DFT results

ScInGa2N4 (Pc, No. 7) was studied in r2SCAN meta-GGA, where its G equals 70 GPa and its Young's modulus of elasticity equals 184 GPa.
Within r2SCAN+rVV10, Li2In4GaAlSb4Te4 (P-42m, No. 111) is found to have a G of 17 GPa and a Young's modulus of elasticity of 45 GPa.
ZnSnBiSb (R3m, No. 160) was studied in r2SCAN+rVV10, where its G equals 19 GPa and its Young's modulus of elasticity equals 49 GPa.
Within r2SCAN meta-GGA, Ac2S3 (Pnma) is found to have a G of 32 GPa and a Young's modulus of elasticity of 83 GPa.